DFT results

Compound & Space group & Case & Functional & Result \\
\hline
In6WO12 & R-3 & interstitial H & r2SCAN, against HSE06's band edges & acceptor level above the VBM 3.70 eV \\
PbThI6 & R-3 & Tl on Pb's site & r2SCAN+rVV10, against HSE06's band edges & acceptor level above the VBM 0.88 eV; deepest defect transition level, from the nearer of the VBM and CBM 0.88 eV \\